DFT results

Task: estimate the transition-state theory on r2SCAN+rVV10 (no better than guessing on published processes) result for the initial uptake of (tert-butyl)phosphine with no inhibitor on Ge(100) (bare, buckled dimers, p(2×2)) vs. SiO2 (amorphous, 4.1 OH nm⁻²) (precursor partial pressure 10 Pa) (remark: this method missed its lab check on sticking probabilities; first steps on ideal surfaces, not a film's selectivity; one patch of a glass that a learned potential made; the limits are for a further step that takes 1 s or no time; the slab has a lower form; this approach missed its lab check on selectivity; uptake on SiO2 may be too low; uptake on bare Ge may be too low).
Answer: decadic logarithm of the rate of uptake on adsorbate-free Ge normalised to that on SiO2 (lower bound, 400 °C) 14.0, decadic logarithm of the rate of uptake on adsorbate-free Ge normalised to that on SiO2 (lower bound, 500 °C) 10.6, decadic logarithm of the rate of uptake on adsorbate-free Ge normalised to that on SiO2 (lower bound, 600 °C) 8.1, upper limit of the log10 uptake rate ratio, bare Ge vs. SiO2, at 400 °C 20.4, upper limit of the log10 uptake rate ratio, bare Ge vs. SiO2, at 500 °C 18.1 and upper limit of the log10 uptake rate ratio, bare Ge vs. SiO2, at 600 °C 16.2